Calculated properties

Sc7Co2Se2 [Imm2], (010) surface, 20.7 Å film | LDA | work function φ: 4.0 eV
BiSeCl [Pnma] | r²SCAN+D4 | effective mass of electrons: 0.39 m₀
lead(IV) sulfide [Pnnm], (100) surface, 10.8 Å film | HSE06 | E_vac − E_VBM: 4.8 eV
PtAg2Cu4 [R3m], (11-20) surface, 6.8 Å film | r2SCAN | work function φ: 4.3 eV
BeHgS2 [R3m], (11-20) surface, 9.3 Å film | r²SCAN+D4 | γ_surf: 0.2 J/m2
Ta5Mo [C2/m], (100) surface, 19.6 Å film | LDA (remark: doubtful: it includes the strain energy of another functional's geometry) | γ_surf: 3.1 J/m2
MgScIr4Ga2 [P4/mmm], neutral point defect Ir_Ga (site 1 of 2), 32-atom cell | PBEsol | electronic DOS in a window of about ±0.4 eV centered on the Fermi energy: 0.381 states/eV per atom
LiAuH2 [R-3m], (11-20) surface, 7.8 Å film | optB86b-vdW | electron affinity: 3.8 eV
Ta2MoS5Se, 2D sheet | GAM (remark: doubtful) | work function φ: 5.7 eV
In2GaP3 [Pmm2], As substituting for P (site 4 of 4), 1 in 12 | DSH | computed widest gap in the density of states around E_F: 1.498 eV | computed gap between the highest occupied and lowest unoccupied levels: 1.498 eV
copper(II) tetracyanoborate [C2/m], 2D sheet, 2 layers | SOGGA | computed E_g: 0.9 eV
CaAg2GeS4 [I222], (100) surface, 13.5 Å film | BEEF-vdW | E_vac − E_VBM: 5.9 eV
Ba2ZrS2Te2 [I4/mmm] | HSE06 | V/N: 32 A^3/atom
Au5Sn4 [I4/m], (001) surface, 6.1 Å film | HSE06 (remark: doubtful: it includes the strain energy of another functional's geometry) | γ_surf: 0.4 J/m2
MgGa2 [I4/mmm], (110) surface, 6.4 Å film | PBEsol+D3(BJ) (remark: doubtful: it includes the strain energy of another functional's geometry) | γ_surf: 1.0 J/m2
Mg6LaIn2 [P4/mmm], neutral point defect v_In, 36-atom cell | r2SCAN | average outward displacement of the defect's nearest neighbors: -0.235 angstrom | maximum host-atom displacement: 0.606 angstrom
strontium nitride fluoride [Fd-3m], (001) surface, 5.3 Å film | r²SCAN+D4 | γ_surf: 0.6 J/m2
ordered Ga0.75Al0.25As0.5Sb0.5 [P1], point defect Si_Ga (site 2 of 3), 1 in 12 | MACE-MPA-0 (machine-learned potential) | substitution energy: 0.7 eV
Sr2PtNiO6 [R-3], point defect Pd_Ni, 1 in 4 | HSE06 | computed widest gap in the density of states around E_F: 0.740 eV | computed gap between the highest occupied and lowest unoccupied levels: 0.740 eV
RbMgCrF6 [P312], (11-20) surface, 10.5 Å film | HSE06 | largest atomic spin magnetic moment: 2.583 μB
Mg2Cu3P [P63/mmc] | PET-OMat-S (machine-learned potential) | lowest optical phonon frequency at Γ (imaginary shown as negative): 85.05 1/cm
Hf4NbC5 [R-3m] | r2SCAN | electronic DOS in a window of about ±0.4 eV centered on the Fermi energy: 0.194 states/eV per atom
Cu3PSSe3 [Cm] | M06-2X | computed widest gap in the density of states around E_F: 3.678 eV | computed gap between the highest occupied and lowest unoccupied levels: 3.678 eV
ordered InSn0.5Ge0.5Te2 [P2/m], point defect Sb_Ge, 1 in 4 | SCAN+rVV10 (remark: doubtful: it includes the strain energy of another functional's geometry) | substitution energy: -0.1 eV